Calculated properties

## dissociation of adsorbed N₂ into 2 adsorbed N atoms on Mo(110) at an O precoverage of 10.7 nm⁻², slab area 1.12 × 10⁻¹⁴ cm² per cell
RPBE//rev-vdW-DF2 results
remark: the layer rearranges into a higher form than its reference, and a lower one may exist; the layer has a lower arrangement that the search missed; the barrier may be far too high, as the path may not begin at the reactant's lowest pose
reverse activation barrier from the separately adsorbed products: 3.51 eV

## (2×1)-reconstructed Ge(100) surface with each dimer capped by one OH and one H and all OH on the same side of the row, band of the bend of OH bonded to Ge (the lower in wavenumber of 2 such; one mode per cell) at the reacting site after the step O-H* + Hf(NEtMe)4 → O-Hf(NEtMe)3* + HNEtMe, computational cell 1.3 nm² in area
rev-vdW-DF2 results
remark: not checked against measurements; the product may have lower forms
surface-normal component of the infrared intensity per cell: 13 km/mol

## reaction [Co(C₂H₃O₂)(H₂O)₅]⁺ + C₂H₃O₂⁻ ⇌ [Co(C₂H₃O₂)₂(H₂O)₄] + H₂O in water, ligand, in any protonation state: acetate
LC-ωPBE-D3(BJ)/SMD//B3LYP-D4 with no outer waters results
remark: the same calculation in ωB97M-V/SMD missed its lab check; the method's mean absolute error on like measurements is 8.8 log units
log10 K_assoc at T = 25 °C: 4.6

## SiH₂Cl₂ on fluorinated cubic bixbyite In₂O₃(111) with F_br at 3.4 nm⁻², molecularly adsorbed at 0.56 per nm²
r²SCAN+rVV10 results
remark: partly dissociated, with a bond stretched by over 18%; at best metastable, as a reacted form is lower in r2SCAN+rVV10; a bond of the surface opens
E_def(surface): 1.89 eV
deformation energy of the adsorbate: 2.85 eV
interaction energy between the deformed adsorbate and the deformed surface: -6.24 eV
non-local dispersion part of the adsorption energy: -0.39 eV
change in vibrational zero-point energy (ZPE) due to adsorption: 0.04 eV
ω_max of the adsorbate (harmonic): 2334 cm⁻¹